{"compound": "SnCsP", "space_group": "R3m", "method": "PBEsol", "energy of formation [eV per atom]": -0.37}
{"compound": "TaSi2C3", "space_group": "I-4m2", "method": "PBEsol", "energy of formation [eV per atom]": 0.08}
{"compound": "NbZrGe2Sb2", "space_group": "P4mm", "method": "PET-OMat-S (machine-learned potential)", "energy of formation [eV per atom]": -0.47}
{"compound": "ordered LaMg0.5Cd0.5", "space_group": "P4/mmm", "method": "r²SCAN", "energy of formation [eV per atom]": -0.25}
{"compound": "ordered Sc0.2Ga0.8N", "space_group": "I4/m", "method": "r2SCAN+D3(BJ)-ATM", "energy of formation [eV per atom]": -0.62}
{"compound": "InTl2Mo3Hf6", "space_group": "Cmmm", "method": "PBEsol", "energy of formation [eV per atom]": -0.16}
{"compound": "CdRbKFCl3", "space_group": "Imm2", "method": "r2SCAN+D3(BJ)", "energy of formation [eV per atom]": -2.16}
{"compound": "Al4Ga2AsSb5", "space_group": "P3m1", "method": "r²SCAN", "energy of formation [eV per atom]": -0.29}
{"compound": "AgPtY2", "space_group": "Amm2", "method": "LDA", "remark": "doubtful: it includes the strain energy of another functional's geometry", "energy of formation [eV per atom]": -0.77}
{"compound": "Cu4BaAs2", "space_group": "R-3m", "method": "LDA", "energy of formation [eV per atom]": -0.36}
{"compound": "V2SrBaO7", "space_group": "C2", "method": "r2SCAN+D3(BJ)", "energy of formation [eV per atom]": -3.00}
{"compound": "ordered Mg0.25Zn0.75Se", "space_group": "Amm2", "method": "LDA", "energy of formation [eV per atom]": -0.73}
{"compound": "La6Sn3O2", "space_group": "I4/mmm", "method": "r2SCAN+rVV10", "energy of formation [eV per atom]": -1.73}
{"compound": "Y2Sb", "space_group": "P4/nmm", "method": "optB88-vdW", "energy of formation [eV per atom]": -0.87}
{"compound": "NbAlO4", "space_group": "I41md", "method": "HSE06", "remark": "doubtful: it includes the strain energy of another functional's geometry", "energy of formation [eV per atom]": -2.93}
{"compound": "Cd6Se2Te3S", "space_group": "C2", "method": "PBEsol", "energy of formation [eV per atom]": -0.36}
{"compound": "BiAuNaRb", "space_group": "Ama2", "method": "PET-OMAD-S (machine-learned potential)", "energy of formation [eV per atom]": -0.32}
{"compound": "Sr2BiH2", "space_group": "I4/mmm", "method": "SevenNet-0 (machine-learned potential)", "remark": "doubtful: it relaxed to a cell whose proportions differ from the given one's by over 8%", "energy of formation [eV per atom]": -0.72}
{"compound": "Rh5Cu", "space_group": "P4/mmm", "method": "HSE06", "remark": "doubtful: it includes the strain energy of another functional's geometry", "energy of formation [eV per atom]": 0.04}
{"compound": "Mo4C3", "space_group": "I4/mmm", "method": "r²SCAN", "energy of formation [eV per atom]": -0.04}
{"compound": "HfTaSe2Te2", "space_group": "P-3m1", "method": "SCAN+rVV10", "energy of formation [eV per atom]": -0.88}
{"compound": "MoZrTe4", "space_group": "Pmmn", "method": "r²SCAN", "remark": "doubtful: it includes the strain energy of another functional's geometry", "energy of formation [eV per atom]": -0.54}
{"compound": "CoRh4", "space_group": "I4/m", "method": "r²SCAN", "energy of formation [eV per atom]": 0.03}
{"compound": "IrKS2", "space_group": "P63/mmc", "method": "TPSS", "remark": "doubtful: it includes the strain energy of another functional's geometry", "energy of formation [eV per atom]": -0.67}